Computed values

Q: What does mBEEF give for In₃TeSeS₂ (P1̄, #2) (remark: doubtful: it includes the strain energy of another functional's geometry)?
A: The E$_{mix}$ (ref. In$_{3}$Se$_{2}$S$_{2}$ and In$_{3}$Te$_{2}$S$_{2}$, both C2/m) is 5.127 meV/atom.